Calculated properties

MoCrAl3Si in P4mm
functional: r²SCAN
largest atomic moment: 3.12 μB
magnetisation: 0.00 T
size of the spin polarisation at Fermi level: 0.00 %
lead of parallel spins over the best other order: -24 meV per magnetic atom

Sn2NbO4 in P4_2/m, no. 84
functional: r²SCAN
mean surface energy of the equilibrium shape: 0.49 J/m²
share of the equilibrium shape on its main form of face: 60 %
flatness of the equilibrium shape: 1
elongation of the equilibrium shape: 1.73
sphericity of the equilibrium shape: 0.87
formation energy of a 5 nm particle: -1.897 eV per atom

Ag2BeSnTe4 in I-42m, no. 121
functional: PET-MAD corrected by r²SCAN+rVV10, by classical dynamics
remark: an upper limit
log tracer diffusion coefficient of Ag (or its upper limit) at 600 K in the perfect crystal: -8.10 log₁₀ of cm²/s

AcThO2N in P-3m1, no. 164
functional: HSE06
computed band gap: 3.23 eV

NaTa6Ni30Cu6Te6 in Cmmm, (001) surface, no spin
functional: r²SCAN+rVV10
surface energy: 0.23 J/m²

Pd6Au3H in Pmmn, no. 59
functional: r²SCAN
volume: 14.6 Å³ per atom

MgCdB in P-3m1, no. 164
functional: r²SCAN
computed band gap: 0.00 eV

NiIrP6 in Pmmn
functional: r²SCAN
shear modulus: 101 GPa
Young's modulus: 247 GPa

Na2PdPtCuAg in P2_1/m, no. 11, (010) facet
functional: r²SCAN
remark: on (010), O next to Ag and Na, H to Cu, Pd and Pt
energy of H2O's fragments side by side in r2SCAN: -0.90 eV

YSi in Pnma, no. 62
functional: r²SCAN
bulk modulus: 93 GPa

Na2CaSi3B3 in P6_3/mcm, no. 193
functional: r²SCAN
bulk modulus: 83 GPa

ZrPt8Si4 in I4/mmm, no. 139
functional: r²SCAN
formation energy: -0.61 eV per atom

ScMg3 in I-43m, no. 217, (100) facet
functional: r²SCAN
surface energy: 0.87 J/m²

InVO2F4 in P2_1/m, no. 11
functional: HSE06
computed band gap: 5.07 eV

Ruddlesden-Popper Ba2PbO4 in I4/mmm, no. 139
functional: HSE06
magnetic moment: 0.00 μB per atom

Ba3ZnO4 in I-43d, no. 220
functional: r²SCAN
shear modulus: 16 GPa
Young's modulus: 45 GPa